{"formula": "missing oxygen atom near the interface of o-Hf0.5Zr0.5O2(100) on a-SiO2", "case": "1.8 Å into the orthorhombic Hf0.5Zr0.5O2 from interface 2, at a site bonded to 1 Hf + 2 Zr", "xc": "TASK", "remark": "one site in one model; shallow levels aren't counted", "equilibrium defect charge state for EF at the orthorhombic Hf0.5Zr0.5O2 VBM [e]": 2, "stable charge q for EF at the CBM of orthorhombic Hf0.5Zr0.5O2 [e]": -2}